Within optB86b-vdW, AgInSiSe4 (I-4) is found to have a calculated maximum bandgap in the neighbourhood of the Fermi energy of 1.222 eV and a calculated electronic gap between occupied and empty levels of 1.222 eV.